DFT results

[G₀W₀@r2SCAN] BaLa4Ti4O15 (#158) (remark: or more): maximum eigenvalue of the G0W0 electron effective mass tensor = 50 mₑ